DFT results

Formula & Symmetry & Method & Elastic Debye temperature θD [K] \\
\hline
Pb2Si4C3Ge3 & Cm & PET-OMat-S (machine-learned potential) & 249.3 \\
In3P2As & Cm & GFN1-xTB (tight binding) & 234.0 \\